Crystal & Space group & System & Method & Remark & Result \\
\hline
Sc4FeTe & C2/c & (001) surface, 5.1 Å film & HSE & - & density of states within about 0.2 eV of the Fermi level 0.621 states/eV per atom \\
In5Ag & - & (010)-cut slab, about 13 Å thick, with Ga for the outermost In & DFT-LDA & doubtful & density of states within about 0.2 eV of the Fermi level 0.436 states/eV per atom \\
Ti4AuIn3 & P4/mmm & - & DFT-LDA & - & density of states within about 0.2 eV of the Fermi level 0.905 states/eV per atom \\
AlPtLa & Pnma, #62 & (001) surface plane, 3.9 Å film & r²SCAN & - & density of states within about 0.2 eV of the Fermi level 0.749 states/eV per atom \\
CaScSe2 & R-3m & (10-10) surface, 3.4 Å film & GGA-PBEsol & - & density of states within about 0.2 eV of the Fermi level 0.843 states/eV per atom \\
SnZn5Sc6 & Cmmm, #65 & (010) surface plane, 7.1 Å film & HSEsol & - & density of states within about 0.2 eV of the Fermi level 0.685 states/eV per atom \\
Zn2Pt3 & R-3m, #166 & - & HSE & - & density of states within about 0.2 eV of the Fermi level 0.390 states/eV per atom \\
GaRuMg & - & (110)-cut slab, about 14 Å thick, with In for the outermost Ga & optB88-vdW & - & density of states within about 0.2 eV of the Fermi level 0.621 states/eV per atom \\
GaNi7P2 & I4/mmm, #139 & (100) surface plane, 5.4 Å film & WC & - & density of states within about 0.2 eV of the Fermi level 0.605 states/eV per atom \\
Ag5Pd4 & I4/mmm, #139 & (001) surface plane, 4.0 Å film & DFT-LDA & doubtful & density of states within about 0.2 eV of the Fermi level 0.577 states/eV per atom \\
Nb2CN & Cmc21, #36 & (110) surface plane, 8.2 Å film & r2SCAN+SOC & - & density of states within about 0.2 eV of the Fermi level 0.495 states/eV per atom \\
Mn2NbZr & Fm-3m, #225 & - & DFT-LDA & - & density of states within about 0.2 eV of the Fermi level 0.927 states/eV per atom; mean Fermi velocity 3.552 10⁵ m/s; spin polarisation near the Fermi level -8.13 %; largest spin moment on one atom 0.159 μB \\
CoIn & P6/mmm & (10-10) surface, 10.4 Å film & HSE & - & density of states within about 0.2 eV of the Fermi level 0.301 states/eV per atom; largest spin moment on one atom 1.913 μB \\
L21 CuNi2Sb & - & - & GGA-PBEsol & - & density of states within about 0.2 eV of the Fermi level 0.499 states/eV per atom; mean Fermi velocity 6.298 10⁵ m/s \\
Ti2CSb & P63/mmc, #194 & - & TM & - & density of states within about 0.2 eV of the Fermi level 0.680 states/eV per atom \\
Y5RhAu4 & P4/mmm & - & HISS & - & density of states within about 0.2 eV of the Fermi level 0.476 states/eV per atom \\